Calculated properties

YSc2Mg9 (R-3m) by r2SCAN -> avg. Bader vol. (Y) 23.7 Å^3, avg. Bader vol. (Sc) 19.1 Å^3, avg. Bader vol. (Mg) 16.7 Å^3